Calculated properties

We ran transition-state theory on r2SCAN+rVV10 on the reaction Ge-H* + BuSH → Ge-SBu* + H2 (BuSH = butanethiol) on Si0.5Ge0.5(100), with OH on each dimer's Si and H on its Ge, on alternate sides of the row (1.22 nm² cell, gas at 10 Pa) (remark: this method missed its lab check on sticking probabilities; one random arrangement of the alloy; with estimated vibrations) and found that its lg(A/s⁻¹) for the forward reaction of the adsorbed reactant, T = 250 °C is 12.1 and its log10(k/s⁻¹) from the adsorbed state at 250 °C is -3.5.
When the C54 TiSi2(001) / 4 atomic planes of bcc Mo(110) / C54 TiSi2(001) junction (listed from the bottom up, matched at 4:11:4 surface cells, strained by up to 2.6%, each crystal's close-packed rows turned from the last one's by 13° then 13°, with a the shortest axis and c the longest) is calculated with r2SCAN + Landauer transport (remark: this method missed its lab check on sharp joins of pure metals; an idealized interface), the areal resistance is 2.63 fΩ m², the mean probability of electron backscattering at the interface is 58.3 % and the Landauer G/A is 0.2218 ×10¹⁵ S/m².
When an O atom (in C2H4O2; bonded to C, and to Si of the surface) of reacted acetic acid (turned into C3H7O2 (with CH3 from the slab, on Si)) on amorphous SiO2 with 4.1 Si-CH3 per nm² (coverage 0.69 per nm²) is calculated with r2SCAN ΔSCF on r2SCAN+rVV10 geometries (remark: its lab check passed, but had no case like this; one small patch, and a learned potential made the glass; other products may be lower), the O 1s binding energy (referenced to the vacuum level of the adsorbate-free surface, calibrated to one measured line) is 536.73 eV, the oxygen 1s core-electron binding energy shift (ΔCEBE) from the same level in the substrate is -0.60 eV, the O 1s XPS shift due to initial-state effects, measured from the substrate's own peak is -0.49 eV and the O 1s final-state shift vs. the substrate line is -0.11 eV.
When Ce-doped polar orthorhombic Hf$_{0.5}$Zr$_{0.5}$O$_{2}$ (Pca2₁) with Ce on 6.25% of cation sites ((001) film at 0% biaxial strain, one quasi-random Hf15Zr15Ce2O64 cell, single domain, axis 1 the long one and 3 along the polarization as counted from fluorite) is calculated with r2SCAN+rVV10 (remark: not checked against measurements), the out-of-plane d$_{33}$,f of a substrate-clamped film is -4.24 pm/V.
When one N2 molecule in glassy ZrO$_{2}$ (at one cell's bottleneck, in a ring of 4 Zr and 4 O atoms, centred 1.52 Å from the nearest atom of the undisturbed glass, closest contact N to O 2.05 Å) is calculated with r2SCAN+rVV10 (remark: not checked against measurements; a learned potential made the glass; for the intact gas, which may also react with the glass; a lower path may be missing), the activation energy for permeation, from the gas phase to the top of the easiest path through the glass is 4.74 eV, the activation energy for diffusion, from the most stable site to the top of the easiest path through the glass is 3.56 eV and the zero-point energy (ZPE) correction to the energy barrier for permeation is 0.09 eV.
We ran rev-vdW-DF2//r2SCAN+rVV10 on a restructured hexagonal La$_{2}$O$_{3}$(0001) surface, hydroxylated with OH groups, onto which 1.7 HF per nm² have been adsorbed (1.20 nm² cell) (remark: a rebuilt layer, which a real surface needn't reach) and found that its change in vacuum level on surface modification, aligned to the potential in the slab interior is 0.28 eV.
We ran r2SCAN on the Rh interstitial in monoclinic HfO$_{2}$ (charge -1) (remark: such values missed their lab check) and found that its O 1s E$_{B}$(defective) − E$_{B}$(pristine) in the initial-state picture for an atom 2.0 Å from the defect centre is 0.50 eV, its O 1s E$_{B}$(defective) − E$_{B}$(pristine) in the initial-state picture for an atom 2.1 Å from the defect centre is 0.39 eV, its O 1s E$_{B}$(defective) − E$_{B}$(pristine) in the initial-state picture for an atom 2.2 Å from the defect centre is 0.07 eV, its O 1s E$_{B}$(defective) − E$_{B}$(pristine) in the initial-state picture for an atom 2.5 Å from the defect centre is -0.24 eV, its O 1s E$_{B}$(defective) − E$_{B}$(pristine) in the initial-state picture for an atom 2.8 Å from the defect centre is -0.13 eV and its initial-state O 1s BE shift vs. pristine bulk (one atom at 2.9 Å from the defect center, lower-valued of 2 distinct environments there) is -0.50 eV.
When gaseous InMe2(OSiMe3) (name: dimethyl(trimethylsiloxo)indium) is calculated with r2SCAN-D4//ωB97X-D3(BJ) (remark: not checked against measurements), the vertical ionisation energy (VIE) is 8.52 eV, the adiabatic ionization potential is 8.20 eV, the adiabatic electron affinity EA_ad is 0.81 eV and the vertical detachment energy (VDE) of the anion is 1.66 eV.
We ran HSE06 on r2SCAN geometries on an O atom (bonded to 2 Ga and 1 Zn; 3.64 Å from the defect) at interstitial H (charge +1; as a hydroxyl; nearest metals Ga at 2.4 Å, Zn at 2.5 Å, Zn at 2.8 Å, Zn at 2.9 Å and Zn at 2.9 Å) in In-Ga-Zn oxide (amorphous, 1:3:2 metal atomic ratio) (remark: such values missed their lab check; a learned potential made the glass) and found that its ¹⁷O quadrupolar coupling constant C_Q is 5.07 MHz.
We ran transition-state theory on optB88-vdW//r2SCAN+rVV10 on the reaction Hf(NMe2)4 → Hf(NMe2)3* + NMe2* (Hf(NMe2)4 = tetrakis(dimethylamido)hafnium) at a full inhibitor layer of aniline (bound by aniline + OH* → C6H6N* + H2O; 4.2 per nm²) on Cu2O(100) with 5.6 bridging OH per nm² (a model of copper's native oxide) (1.43 nm² cell, gas at 10 Pa) (remark: not checked against measurements; from a constrained structure, not a true saddle; the final products' energy is unknown; with estimated vibrations) and found that its log10 of the site-normalized net reaction rate in s⁻¹ at 150 °C, with competing channels neglected is -61.8, its log10 of the site-normalized net reaction rate in s⁻¹ at 250 °C, with competing channels neglected is -51.0 and its log10 of the site-normalized net reaction rate in s⁻¹ at 350 °C, with competing channels neglected is -43.7.
When substitutional Mn in diamond cubic Si (charge -2, spin 5/2, about Td symmetry, nucleus: Si with 4 Si at 2.34 to 2.36 Å, 5.96 Å from the atom with the most spin, mean of 12 alike) is calculated with HSE06 (remark: the isotropic part lacks core polarization), the weakest principal silicon-29 hyperfine coupling is -2.08 MHz, the ²⁹Si hyperfine parameter A$_{2}$ (principal values ordered by magnitude) is -2.12 MHz and the largest-magnitude principal value of the ²⁹Si hyperfine tensor is -2.90 MHz.
We ran r2SCAN+rVV10 on one Sb atom on free-standing monolayer 1H-WSe2 with a vacancy of one W and all its six Se neighbours (where it lands) (remark: this method missed its lab check) and found that its vertical distance from the sheet midplane is 0.00 Å.
We ran PBEsol ΔSCF on r2SCAN+rVV10 geometries on an O atom (in O4Ru; bonded to Ru, and to 3 Mo of the surface; one of 2 alike) of reacted RuO4 (split into O3Ru (on Mo) and O (on Mo)) on Mo(110) surface with a 1/2 ML (2×1) oxygen overlayer in threefold sites (coverage 0.89 per nm²) (remark: not checked against measurements; other products may be lower) and found that its ΔBE(O 1s) vs. O bonded to Ru in RuO$_{4}$(g) (adsorbate-free surface work function Φ added) is -3.80 eV.
When Cl on O's site next to Cl on O's site in α-Al2O3 (R-3c) (charge 0, atom: Cl with 3 Al at 2.12 to 2.30 Å, 1 Cl at 2.66 Å and 4 O at 2.67 to 2.72 Å, part of the defect) is calculated with r2SCAN ΔSCF (remark: such values missed their lab check, which had only other elements), the Cl 2p core-level binding energy shift relative to substitutional Cl on the O site in charge state +1 is -1.12 eV, the Cl 2p BE shift due to initial-state effects, relative to the Cl-on-O defect at q = +1 is -1.07 eV and the final-state component of the Cl 2p CLS (vs. Cl_O with q = +1) is -0.05 eV.
When pseudomorphic Al on Au(110) is calculated with r2SCAN+rVV10 (remark: this method missed its lab check on wetting; includes a change of the substrate itself; a form with a torn or sheared substrate is lower), the differential formation energy per atom of monolayer 1, unstrained bulk metal reference (wetting if negative) is -0.80 eV, the energy per atom to add ML 2, referenced to strain-free bulk metal is 0.17 eV, the difference in surface energy between the 1 ML-covered and clean substrate, film atoms referenced to the bulk metal is -1.08 J/m^2, the cohesive energy per atom of the first monolayer on the substrate, including film–substrate bonding, vs. free atoms (positive = bound) is 4.54 eV and the energy of the substrate-capped first monolayer relative to the uncapped overlayer, per film atom is -0.07 eV.
We ran PBEsol on the Σ11 (554)/(-1-18)[1-10] asymmetric tilt grain boundary in bcc Nb (remark: not checked against measurements) and found that its work of separation of the interface is 4.01 J/m^2.
We ran HSE06-D3(BJ)//r2SCAN+rVV10 with a ωB97M-V cluster correction on the reaction H2(g) + Cl* → H* + HCl(g) (exchange with a surface group; the two bonds swap partners) at a surface C atom at a step's edge on H-covered 4H-SiC(0001) with bilayer steps, apart from the reacting sites (a neighbouring C bears H, 2.62 nm² cell) (remark: not checked against measurements; other bonds change too) and found that its E$_{a}$ (relative to the adsorbed state) is 3.05 eV, its E$_{TS}$ relative to separated reactants is 2.98 eV and its ΔE‡_rev (adsorbed products) is 4.38 eV.
We ran transition-state theory on r2SCAN+rVV10 on the reaction RuO4 → RuO4* (in which the surface's Si-N bond parts) at a full inhibitor layer of acetic acid (bound by AcOH + NH2* → C2H3O2* + NH3; 4.3 per nm²) on amorphous Si3N4 with 4.3 NH2 and 4.3 NH per nm² (1.16 nm² cell, gas at 10 Pa) (remark: not checked against measurements; from a constrained structure, not a true saddle; its edge-sharing tetrahedra may be unusually reactive; its electronic state is in doubt; one patch of a glass that a learned potential made; the slab has a lower form; with estimated vibrations) and found that its lg(A/s⁻¹) for the forward reaction of the adsorbed reactant, T = 250 °C is 12.3 and its log10(k/s⁻¹) from the adsorbed state at 250 °C is -27.8.
We ran PBEsol on r2SCAN geometries on an extra Pb atom in porous organosilicate glass (SiCOH) with two methyl groups to three Si (mean over cells' lowest sites) (remark: not checked against measurements; the glass is a bond-switching model) and found that its E(+/2+) - E$_{VBM}$ is 1.65 eV and its E(0/+) - E$_{VBM}$ is 3.04 eV.
We ran r2SCAN on the tetragonal (P42/nmc) phase of HfO$_{2}$ doped with Tm on 12.5% of cation sites, with 3.12% of the O sites vacant for charge compensation (stress-free, one quasi-random Hf28Tm4O62 cell) (remark: the same calculation in r2SCAN+rVV10 missed its lab check; the tetragonal cell is distorted, and is tetragonal only on average; the cell is held, and may deform if free; nearer to cubic than to tetragonal) and found that its ε$_{r}$^S (static, mean) is 26.3, its lowest principal clamped static permittivity ε^S is 24.4, its ε$_{2}$^S (static, ε$_{1}$^S ≤ ε$_{2}$^S ≤ ε$_{3}$^S, principal values) is 25.6 and its largest principal static dielectric constant at fixed strain is 28.9.
We ran PBEsol on an interstitial O at the Σ11 symmetric tilt grain boundary (113)[1$\bar{1}$0] in NiSi$_{2}$ with the fluorite (CaF2) structure (one solute atom per 0.72 nm²) (remark: not checked against measurements) and found that its E$_{seg}$ at the most stable site, relative to a bulk NiSi$_{2}$ interstitial site (negative = bound) is -1.64 eV.
We ran r2SCAN-D4//ωB97X-D3(BJ) on electron-attachment-induced NH$_{2}$ loss from gas-phase Nb(NH$_{2}$)$_{4}$ giving Nb(NH$_{2}$)$_{3}$⁻ (remark: not checked against measurements; a ground state's spin is unsure) and found that its thermodynamic threshold energy at 0 K is 3.68 eV.
We ran LAK on r2SCAN geometries on an O atom (bonded to 2 In and 2 Zn; 3.42 Å from the defect) at interstitial H (charge -1; as a hydroxyl; nearest metals Ga at 2.3 Å, Ga at 2.4 Å, Zn at 2.4 Å, In at 2.6 Å and Zn at 2.7 Å) in non-crystalline InGaZnO$_{4}$ (remark: such values missed their lab check; a learned potential made the glass; it may ionize in a larger cell; metals trap two of the electrons, and in HSE06 such forms are almost never as stable as charge +1; includes a lasting rearrangement of the glass) and found that its ¹⁷O quadrupolar coupling constant C_Q is 3.08 MHz.
We ran r2SCAN-D4//ωB97X-D3(BJ) on the gas-phase dissociative electron attachment e⁻ + InCl2(Me-amd) → InCl(Me-amd) + Cl⁻ (Me-amd: N,N'-dimethylacetamidinato) (remark: not checked against measurements) and found that its thermodynamic threshold energy at 0 K is 0.40 eV.
We ran r2SCAN+rVV10//rev-vdW-DF2 on the reaction Zn(iPr-amd)* → Zn* + iPr-amd* on Co(0001) (iPr-amd: N,N'-diisopropylacetamidinate) (remark: the same calculation in rev-vdW-DF2 missed its lab check; its magnetic state may differ from rev-vdW-DF2's) and found that its activation energy from the adsorbed reactant is 0.54 eV.
When atomic aluminum adsorbed as a layer on Ru(0001) (1.02 nm² cell) is calculated with rev-vdW-DF2 (remark: lies above a mixture of thinner and denser layers in rev-vdW-DF2), the WF at 3.9 per nm² is 4.53 eV, the mean net charge per adsorbate from Bader analysis, coverage 3.9 per nm² is 0.92 e, the WF at 5.9 per nm² is 4.49 eV, the mean net charge per adsorbate from Bader analysis, coverage 5.9 per nm² is 0.90 e, the WF at 7.9 per nm² is 4.56 eV and the mean net charge per adsorbate from Bader analysis, coverage 7.9 per nm² is 0.80 e.
We ran r2SCAN with semicore states on a Zn atom (bonded to 4 O at 1.95 to 2.02 Å) (the lower in coupling of 2 such) in amorphous In-Zn mixed oxide with a molar In-to-Zn ratio of 1:3 (defect-free, quenched sample 2) (remark: such values missed their lab check; a learned potential made the glass) and found that its ⁶⁷Zn quadrupolar coupling constant C_Q is -15.3 MHz.
When 12.5 cat.% Y + 6.25 cat.% Ti co-doped tetragonal Hf$_{0.5}$Zr$_{0.5}$O$_{2}$ (P42/nmc) with compensating O vacancies on 3.12% of O sites (stress-free, one quasi-random Hf13Zr13Y4Ti2O62 cell) is calculated with r2SCAN+rVV10 (remark: not checked against measurements; the tetragonal cell is distorted, and is tetragonal only on average), the pseudocubic lattice parameter, shortest axis is 5.093 Å, the b$_{pc}$ (a$_{pc}$ ≤ b$_{pc}$ ≤ c$_{pc}$) is 5.111 Å and the length of the longest pseudocubic cell edge is 5.173 Å.
We ran r2SCAN+rVV10 on Ru/1T-TiS$_{2}$ monolayer with one upper-face S monovacancy (one Ru atom, no substrate) (where it lands from above) (remark: this method missed its lab check) and found that its vertical displacement from the sheet midplane, upward positive is 1.63 Å.
When H$_{2}$* + I* → HI* + H* on tetragonal MoSi$_{2}$ (112), Si-terminated surface is calculated with r2SCAN+rVV10//rev-vdW-DF2 (remark: not checked against measurements), the ΔE of reaction with adsorbates at infinite separation is 0.79 eV.
When an O atom (bonded to 3 Ga; 2.12 Å from the defect) at interstitial H (charge +1; as a hydroxyl; nearest metals Ga at 2.4 Å, In at 2.5 Å, Ga at 2.5 Å, Zn at 2.6 Å and Ga at 2.9 Å) in amorphous In-Ga-Zn oxide (In:Ga:Zn = 2:2:1) is calculated with HSE06 on r2SCAN geometries (remark: such values missed their lab check; a learned potential made the glass), the ¹⁷O quadrupolar coupling constant C_Q is 5.72 MHz.
When an O atom (bonded to 3 Ga at 1.82 to 1.93 Å) in non-crystalline Ga$_{2}$O$_{3}$ (defect-free, quenched sample 2) is calculated with r2SCAN with semicore states (remark: such values missed their lab check; a learned potential made the glass), the ¹⁷O quadrupolar coupling constant C_Q is 6.46 MHz.